Calculated properties

Compound, Case, Method, Remark, "Core-level Cu 2p3/2 binding energy (from the Fermi level, calibrated to one measured line) [eV]", Core-level Cu 2p3/2 binding-energy shift (relative to the substrate's own line) [eV]
bare (111)-oriented copper surface, "surface Cu atom (bonded to 9 Cu, and to P of the adsorbate; 0.1 Å above the adsorbate-free surface's top heavy atom) beside intact adsorbed PF3, areal coverage of 1.14 per square nanometer", RPBE ΔSCF on r²SCAN+rVV10 geometries, "its lab check passed, but had no case like this", 933.43, 0.62